DFT results

DFT-r2SCAN predicts that an O atom (bonded to 1 In, 1 Ga and 1 Zn; 3.66 Å from the defect) at interstitial H (charge +1; as a hydroxyl; nearest metals Zn at 2.3 Å, In at 2.6 Å, Ga at 2.6 Å, Zn at 2.7 Å and In at 3.0 Å) in a-InGaZnO<sub>4</sub> (cooling rate 270 K/ps) (remark: not checked against measurements; a learned potential made the glass; without the cell's charged background, about 0.2 eV higher per unit of positive charge; with the core hole its sign may differ) has an initial-state O 1s binding-energy shift (relative to its element's mean in the defect-free film) of -0.52 eV and an initial-state O 1s binding-energy shift (relative to the same atom without the defect) of 0.00 eV.